Formula  Symmetry  Case  Theory  Atomic volume [A^3/atom]
monoclinic TiSiO$_{4}$  P2, no. 3  uniaxially strained by -3% along [001]  PBEsol  15.5